First-principles data

## wurtzite Al0.75Sc0.25N alloyed with Y at 8.33% of the cation sites, (0001) film at 0% biaxial strain, one quasi-random Al32Sc12Y4N48 cell, uniform polarization reversal through the layered hexagonal structure
r²SCAN+rVV10 results
remark: this method missed its lab check; real films switch at far lower fields
intrinsic coercive field from the path's steepest slope (forward): 25.5 MV/cm
intrinsic coercive field from the path's steepest slope (backward): 24.0 MV/cm

## lutetium monosilicide in Cmcm, silicon displaced off-center from the lutetium lattice site
r²SCAN + defect scattering theory results
remark: not checked against measurements
residual resistivity in the dilute limit (averaged over directions): 44.7 μΩ cm per at.%
residual resistivity in the dilute limit (along a): 73.2 μΩ cm per at.%
residual resistivity in the dilute limit (along b): 49.0 μΩ cm per at.%
residual resistivity in the dilute limit (along c): 11.8 μΩ cm per at.%

## amorphous In-Zn oxide (In:Zn = 1:2), O atom (bonded to 2 In and 1 Zn; to 2 In and 2 Zn without the defect; 2.30 Å from the defect) at an O vacancy (charge +2; the missing O was bonded to 4 In; nearest metals In at 2.4 Å, In at 2.4 Å, In at 2.5 Å, In at 2.7 Å and Zn at 3.0 Å)
DFT-r2SCAN results
remark: not checked against measurements; a learned potential made the glass; the structure isn't a minimum in HSE06; without the cell's charged background, about 0.2 eV higher per unit of positive charge; with the core hole its sign may differ
initial-state O 1s binding-energy shift (relative to its element's mean in the defect-free film): -0.05 eV
initial-state O 1s binding-energy shift (relative to the same atom without the defect): -0.17 eV

## gas-phase dissociative ionization e⁻ + AuMe(CNMe) → AuMe + CNMe⁺ + 2 e⁻, CNMe: methyl isocyanide
PBE0-D3(BJ)//ωB97X-D3(BJ) results
remark: not checked against measurements
thermochemical threshold energy at 0 K: 13.12 eV

## a-InGaZnO4 (cooling rate 3 K/ps), In atom (bonded to 4 O and 1 H; to 6 O without the defect; 1.80 Å from the defect) at interstitial H (charge -1; as H on metal; nearest metals Zn at 1.7 Å, In at 1.8 Å, In at 2.8 Å, Ga at 3.3 Å and Zn at 3.5 Å)
HSE06 on r²SCAN geometries results
remark: such values missed their lab check, which had only other elements; a learned potential made the glass; usually not the lowest form at this charge
quadrupole coupling C_Q of ¹¹⁵In: 140 MHz

## CH3OH* → CH3* + OH* on Al-terminated Al3Ti(110)
rev-vdW-DF2 results
remark: this method missed its lab check
activation barrier from the adsorbed reactant: 1.13 eV
energy of the transition state relative to the gas-phase reactant: 0.44 eV

## α-quartz SiO2 in P3221, C on O's site next to C on Si's site, charge -1, spin 1/2, about C1 symmetry, nucleus: O with 2 Si at 1.58 to 1.65 Å, 2.66 Å from the atom with the most spin
DFT-HSE06 results
remark: this charge is never the stable one
net p spin on the atom (in its PAW sphere): 0.010 electrons

## oxidative addition MoBr4(g) + NH3(g) → MoH(NH2)Br4(g)
r²SCAN-D4//ωB97X-D3(BJ) results
remark: the same calculation in ωB97M-V missed its lab check on transition metals' reaction enthalpies
reaction enthalpy at 298 K: 74.8 kJ/mol

## amorphous InGaZnO_x (In/Ga/Zn molar ratio 1/3/2), Ga atom (bonded to 4 O; 3.40 Å from the defect) at an O vacancy holding one H (charge -1; as H on metal; the missing O was bonded to 2 Ga and 1 Zn; nearest metals Zn at 1.2 Å, Ga at 1.8 Å, Ga at 2.2 Å, Zn at 3.1 Å and Zn at 3.6 Å)
DFT-r2SCAN results
remark: not checked against measurements; a learned potential made the glass; metals trap two of the electrons, and in HSE06 such forms are almost never as stable as charge +1; includes a lasting rearrangement of the glass; without the cell's charged background, about 0.2 eV higher per unit of positive charge; with the core hole its sign may differ
initial-state Ga 1s binding-energy shift (relative to its element's mean in the defect-free film): 0.20 eV
initial-state Ga 1s binding-energy shift (relative to the same atom without the defect): 0.45 eV

## H-terminated Si(001)-(2×1) except at the reaction site, reaction Si4H10(g) → Si2H5* + Si2H5* (dissociative adsorption) at the two atoms of one dimer (bare Si and bare Si), 2.36 nm² cell
transition-state theory on r²SCAN+rVV10 results
remark: this method missed its lab check on barriers; a lower path may exist
log10 of the rate of crossing the barrier in s⁻¹ (from the gas at 1 Torr, per free site, 400 °C): -1.0
log10 of the rate of crossing the barrier in s⁻¹ (from the gas at 1 Torr, per free site, 600 °C): -0.6
log10 of the rate of crossing the barrier in s⁻¹ (from the gas at 1 Torr, per free site, 800 °C): -0.3
log10 of the rate of crossing the barrier in s⁻¹ (from the gas at 1 Torr, per free site, 1000 °C): 0.0
log10 of the rate constant of crossing the barrier in s⁻¹ (from the adsorbed state, 400 °C): 7.1
log10 of the rate constant of crossing the barrier in s⁻¹ (from the adsorbed state, 600 °C): 8.7

## amorphous InGaZnO_x (In/Ga/Zn molar ratio 5/1/3), O atom (of a hydroxyl; neighbours Ga at 1.90 Å (which has 4 O), Zn at 1.99 Å (4 O); H at 0.966 Å; 0.97 Å from the defect) at interstitial H (charge +1; as a hydroxyl; nearest metals Ga at 2.4 Å, Zn at 2.5 Å, Zn at 2.6 Å, Zn at 3.1 Å and Ga at 3.2 Å)
LAK with a full core hole on r²SCAN geometries results
remark: such values missed their lab check; a learned potential made the glass; includes a lasting rearrangement of the glass
shift of the onset of the O K-edge absorption (relative to the same atom without the defect): 1.47 eV
shift of the centroid of the O K-edge absorption (relative to the same atom without the defect): 0.84 eV

## gaseous YCl2(NHMe)⁻, doublet, anion of: dichloro(methylamido)yttrium
ωB97X-D3(BJ) results
Y-Cl distance (center to ligand): 2.528 Å
Y-N distance: 2.148 Å
Cl-Y-Cl angle: 118 degrees
Cl-Y-N angle: 108 degrees

## bare alpha-Al2O3 (0001), C atom (in C2H5Zn; bonded to 2 H, C and Zn) of reacted ZnEt2 (split into C2H5Zn (on O) and C2H5 (on Al)), coverage 0.73 per nm²
PBEsol ΔSCF on r²SCAN+rVV10 geometries results
remark: not checked against measurements; other products may be lower
core-level C 1s binding-energy shift (relative to C bonded to 2 H, C and Zn in gaseous ZnEt2): -0.64 eV

## gaseous GaH2(SMe), name: dihydrido(methanethiolato)gallium
binary-encounter-Bethe (BEB) theory on Hartree-Fock orbitals with an ωB97M-V threshold results
remark: not checked against measurements
electron-impact ionization rate coefficient (Maxwellian electrons, kT = 2 eV): 3.9e-16 m³/s
electron-impact ionization rate coefficient (Maxwellian electrons, kT = 3 eV): 2.9e-15 m³/s
electron-impact ionization rate coefficient (Maxwellian electrons, kT = 5 eV): 1.7e-14 m³/s
electron-impact ionization rate coefficient (Maxwellian electrons, kT = 10 eV): 8e-14 m³/s

## aluminium antimonide in F-43m, hydrogen dopant on an antimony site, in the growth that favours it most, with chemical potentials relative to the elements of -0.71 eV for H and -0.48 eV for Sb
r²SCAN+rVV10 with HSE06 band edges results
remark: an unsure finite-size correction; not checked against measurements
formation energy with Fermi level at valence band top (charge -3): 7.52 eV
formation energy with Fermi level at valence band top (charge -4): 9.42 eV

## the aqueous cleavage of the Ge-H bond of Ge(SiH3)2F-H (a cluster model of SiGe) by OH⁻, 3 further explicit waters, etchant at 1 mol/L, associative path
r²SCAN-D4/SMD//B3LYP-D4 results
remark: this method missed its lab check; the change with temperature is unreliable; ωB97M-V's barriers for Ge and SiGe are far above those from measured etch rates
log10 of the Eyring rate per bond in s⁻¹ (80 °C, 1 mol/L of etchant): 0.5